First-principles data

r²SCAN predicts that europium platinum boride (EuPt3B) [Fd-3m, no. 227] has a maximum atomic magnetic moment μ_max of 6.61 Bohr magnetons, a saturation magnetisation μ_0M_s of 0.88 T, a modulus of the electron spin polarization P(EF) of 58 % and an energy change from FM to the most stable non-FM ordering of 8 meV per magnetic atom.

r²SCAN gives cubic antiperovskite Ca3BiN a net magnetic moment μ of 0.00 μ_B/atom.

r²SCAN+U+rVV10 gives AgFeCl6 [R3] a net magnetic moment μ of 0.00 μ_B/atom.

PBE gives lithium chromate [Pmn21, no. 31] a calculated band gap Eg of 2.90 eV.

PBE predicts that strontium platinum germanide (SrPt2Ge) [Cmcm, no. 63] has a density of 10.63 g/cm^3, a cohesive energy Ec of 4.80 eV per atom and a N(EF) of 0.45 per eV per atom.

r²SCAN+U gives cesium vanadium oxide (Cs3V7O16) [R3m, no. 160] a formation energy of -2.46 eV per atom.

r²SCAN+rVV10, from the Fermi surface predicts that Ta2S3 [P-31m] has an average plasma frequency ωp of 2.38 eV.

r²SCAN+rVV10 predicts that MnO(OH)·H2O [P21, no. 4] has a formation energy of -1.43 eV per atom. When Mn(OH)3 (phase not stated) is measured, the formation enthalpy is -212 kcal/mol (298 K, precipitated).